r²SCAN run on tetragonal LaAlPAs (P-4m2, No. 115) finished: V/N = 29.0 Å³ per atom
PET-OMAD-S (machine-learned potential) run on InSnSb (P63mc), -2.4% uniaxial strain along [0001] finished: wavenumber of the lowest-lying optical phonon at the Brillouin zone centre (negative if imaginary) = 50.37 1/cm
HSE06+BSE run on β-Ga2O3, external pressure of 15 GPa finished: BSE refractive index at 589 nm = 1.944; vs experiment: Ga2O3 (C2/m) at ambient pressure: refractive index = 1.84 (single crystal, at 980 nm, lower of two values)
r2SCAN+rVV10 run on BaSrPb2Br8 (P-1) finished: V/N = 37.0 Å³ per atom
PET-MAD-S 1.6+D3(BJ) (machine-learned potential) run on monoclinic KRbMg3GeP4 (P2, No. 3) (remark: without LO-TO splitting) finished: ω_max(Γ) = 388 1/cm
MS-B86bl run on orthorhombic AlBNSb (Pmm2, No. 25) finished: V/N = 14.7 Å³ per atom
GGA-PBEsol run on SrNa6F8 (R-3) finished: V/N = 14.0 Å³ per atom
HSE12s+SOC run on trigonal Ta2Nb2CN (P3m1, No. 156), -2% (11-20) biaxial strain finished: V/N = 13.2 Å³ per atom
HISS run on orthorhombic Ba2In6BiSb (Amm2, No. 38) finished: density of electronic states g(E) within roughly 0.2 eV on either side of the Fermi level = 0.300 states/eV per atom
DFT-LDA run on orthorhombic MgPd5 (Cmmm, No. 65), external pressure of 1.5 GPa finished: density of electronic states g(E) within roughly 0.2 eV on either side of the Fermi level = 0.995 states/eV per atom
DD-r2SCANH run on monoclinic ZnHOF (Cm, No. 8) finished: computed bandgap = 7.69 eV; vs experiment: ZnHOF (Pna21): optical gap = 3.25 eV (298 K, indirect transition assumed, UV-Vis Tauc plot)
GGA-PBEsol run on Ta3W2Ti (P4/mmm) (remark: without LO-TO splitting) finished: ω_max(Γ) = 226 1/cm